formula & space group & case & theory & remark & result \\
\hline
As$_2$Se$_3$ & R$\bar{3}$m & - & DFT-HSE06 & - & theoretical energy band gap of an isolated layer 1.17 eV \\
θ-Al$_2$O$_3$ & - & neutral O-site vacancy (VO) (on the site with bonds of Al 1.75, Al 1.87, Al 1.87 Å), neutral charge state & DFT-r2SCAN & this method missed its lab check & E$_{form}$ vs. ½ O$_2$(g) 7.09 eV \\
δ′-SrSiO$_3$ & - & O-site vacancy (VO), site 4e at 0.4 0.63 0.55, in the growth that favours it most & r²SCAN with HSE06 band edges & further charges may be stable & defect formation energy at mid-gap 0.54 eV \\
Mn$_2$Ba$_2$As$_2$O & C2/m & (1 1 1) slab, top layer Mn, then Ba, from the bulk band edges & DFT-HSE06 & - & EA 2.02 eV \\
Ge2TeSe & R-3m & (0001) surface, ending in half a plane of Ge over Se, from the bulk band edges & DFT-HSE06 & - & EA 3.80 eV \\
SrRuO4 & I41/a & (101) surface, ending in Sr over O, from the bulk band edges & DFT-r2SCAN & - & ionization potential (IP) 4.26 eV \\
C7H3AgN2O6 & P21/c & (011) surface, ending in O (out of CO2) over O (out of C3O2), N, O, CH, H, CON, C, H, C3O (out of C3O2), CO (out of CO2) and CNH & r²SCAN+rVV10 & - & E$_{surf}$ 0.21 J/m^2 \\
L12 ScGa3 & Pm-3m & (110) surface, ending in half a plane of Ga over ScGa & DFT-r2SCAN & - & perpendicular relaxation of the outermost gallium atoms away from the slab's central plane -0.15 Å \\
Ce$_3$CI$_5$ & P$\bar{1}$ & (0 1 0) slab, top layer I, then I and CeI, from the bulk band edges & DFT-r2SCAN & - & EA 3.83 eV \\
diamond cubic Si & Fd$\bar{3}$m & N–Ga defect pair (NSi–GaSi) & DFT-HSE06 & - & binding energy (> 0 is attractive) for Fermi energy at the valence band edge 1.28 eV; binding energy (> 0 is attractive) for Fermi energy at mid-gap 1.18 eV; binding energy (> 0 is attractive) for Fermi energy at the conduction band edge 0.39 eV; binding energy (> 0 is attractive) for neutral defects 1.75 eV \\
Mg$_2$TeSe & I$\bar{4}$2d & (1 1 0) slab, top layer Mg, then TeSe & r²SCAN+rVV10 & - & tensile surface stress τ averaged over in-plane directions 0.2 N/m \\
orthorhombic SiP$_2$ & Pbam & P-site Ge (GeP), site 4h at 0.11 0.61 0.5 & DD-RSH-CAM & - & (+1/0) CTL above the VBM 0.34 eV; (+1/0) CTL below the CBM 1.61 eV; (0/-1) CTL above the VBM 0.99 eV; (0/-1) CTL below the CBM 0.96 eV \\